Simulation summary

Calculations on the (100) facet of ordered TiSi₀.₅Ge₁.₅ (C2) (slab thickness = 4.3 Å) with GGA-PBE yield a work function of 4.30 eV.
Calculations on a (112̄0)-cut slab of Ta₂CS (with a thickness of about 8 Å, orientation given in the ordered crystal's own axes) with GGA-PBE yield a work function of 4.03 eV.
Calculations on the (101̄0) facet of hexagonal close-packed Al (slab thickness = 4.9 Å) with r²SCAN yield a work function of 4.06 eV. In experiments on Al (Fm-3m), the work function is 4.08 eV (approximate, electrode metal).
Calculations on a nanosheet of SnZrSe₄ (C2/m) (4-layer stack) with LDA yield a work function of 5.99 eV.
Calculations on the (112̄0) facet of SnHf (R3̄m) (slab thickness = 8.0 Å) with GGA-PBE yield a work function of 3.64 eV.
With r²SCAN, we obtain for the (110) facet of GaMg₂Li (Fm3̄m) (slab thickness = 9.2 Å) a work function of 3.90 eV.
With r²SCAN, we obtain for a (101̄0)-cut slab of Pd (t ≈ 14 Å, outermost Pd atoms replaced with Ru) (remark: doubtful) a work function of 4.72 eV.
Calculations on the (112̄0) facet of NiCoFe (P3m1) (slab thickness = 10.0 Å) with GGA-PBE yield a work function of 4.80 eV.
With GGA-PBEsol, we obtain for the (110) facet of NiFeB (Fmmm) (slab thickness = 5.3 Å) a work function of 4.65 eV.
With LDA, we obtain for the (101) facet of Co₂B (I4/mcm) (slab thickness = 7.9 Å) a work function of 5.10 eV.
With GGA-PBEsol, we obtain for the (010) facet of BiGaZr₂ (Amm2) (slab thickness = 3.9 Å) a work function of 4.04 eV.
With r²SCAN+rVV10, we obtain for the (111) facet of AuCu3-type In₃Y (slab thickness = 10.5 Å) a work function of 4.13 eV.